When I⁻ formation from gaseous MnI$_2$ by electron-induced ion-pair dissociation, leaving MnI⁺ is calculated with B2GP-PLYP-D3(BJ)//ωB97X-D3(BJ) (remark: not checked against measurements), the minimum energy thermochemically required for the reaction at 0 K is 7.89 eV.

We ran ωB97M-V/SMD//B3LYP-D4 on the H$_3$PO$_4$-aided aqueous reaction of water with the SiO$_2$ model cluster Si(OSiH$_3$)$_2$(OCH$_3$)-OSiH$_3$ that breaks the Si–O bond (3 added explicit waters, c(etchant) = 1 mol/L, along the associative path) (remark: this method missed its lab check) and found that its G$_{rel}$ of the 3rd intermediate (adduct, T = 25 °C, zero at isolated reactants) is 66.5 kJ/mol, its Gibbs energy of the fourth transition state relative to the separated reactants (Si-O breaks and 3 H transfers, 25 °C) is 104.3 kJ/mol and its Gibbs free energy of the product complex relative to the separated reactants at 25 °C is 40.6 kJ/mol.